Compound  Symmetry  Functional  ΔE_mix vs. C2/c SnSO5 and C2/c SnSeO5 [meV atom⁻¹]
Sn2SeSO10  C2  HSE06  5.810